With PBE0-D3(BJ)//ωB97X-D3(BJ), we obtain for dissociative electron attachment to gas-phase Nb(O)H₂ yielding Nb(O)H⁻ + H (remark: not checked against measurements; a ground state's spin is unsure) a thermochemical threshold energy at 0 K of 1.66 eV.
Calculations on the gas-phase dissociative ionization e⁻ + MgEtCl → MgCl⁺ + C2H5 + 2 e⁻ with CCSD(T)//ωB97X-D3(BJ) (remark: not checked against measurements) yield a thermochemical threshold energy at 0 K of 10.15 eV.
With CCSD(T)//ωB97X-D3(BJ), we obtain for the gas-phase electron-impact dissociative ionization e + MnI(CO) → MnI⁺ + CO + 2e (remark: not checked against measurements; spin-contaminated) a thermochemical threshold energy at 0 K of 8.02 eV.
With ωB97M-V//ωB97X-D3(BJ), we obtain for the gas-phase dissociative ionization e⁻ + TiMe2 → TiMe⁺ + CH3 + 2 e⁻ (remark: not checked against measurements) a thermochemical threshold energy at 0 K of 8.98 eV.